Q: What does MS-B86bl give for Sr2Pd4As3Pb (P-4m2) ((110) in-plane biaxial strain of -2.25%) (remark: doubtful)?
A: The total energy per atom referenced to zero strain is 7.561 meV atom⁻¹.

Q: What does r²SCAN give for palladium disulfide (Pnnm) (+3.6% biaxial strain parallel to (100), zero out-of-plane strain) (remark: doubtful)?
A: The total energy per atom referenced to zero strain is 28.59 meV atom⁻¹.

Q: What does PET-OMat-S (machine-learned potential) give for thortveitite-type In2Ge2O7 (C2/m) (+4.5% shear strain between [001] and [010])?
A: The total energy per atom referenced to zero strain is 5.249 meV atom⁻¹ and the τ is 2.766 GPa.

Task: estimate the LDA result for stannite HgCu2GeS4 (I-42m) ((100) in-plane biaxial strain of +1%).
Answer: total energy per atom referenced to zero strain 1.004 meV atom⁻¹ and mean biaxial stress (tension positive) 0.852 GPa

Q: What does r²SCAN give for Ba2ZrS2Te2 (I4/mmm) (-1.5% uniaxial strain along [001])?
A: The total energy per atom referenced to zero strain is 1.839 meV atom⁻¹ and the axial stress under uniaxial loading (tensile positive) is -1.181 GPa.

Q: What does PET-OMat-S (machine-learned potential) give for 15R-SiC (R3m) (+0.75% shear strain between [11-20] and [1-100])?
A: The total energy per atom referenced to zero strain is 0.328 meV atom⁻¹ and the τ is 1.377 GPa.

Q: What does GAM give for SnCd2Pb2S5 (I4mm) ((110) in-plane biaxial strain of -0.5%)?
A: The total energy per atom referenced to zero strain is 0.517 meV atom⁻¹ and the mean biaxial stress (tension positive) is -0.411 GPa.

Task: estimate the PET-MAD-S 1.6 (machine-learned potential) result for Pd2Pt6Si (Immm) (-1.5% uniaxial strain along [010], other dimensions held).
Answer: total energy per atom referenced to zero strain 3.265 meV atom⁻¹ and axial stress under uniaxial loading (tensile positive) -4.829 GPa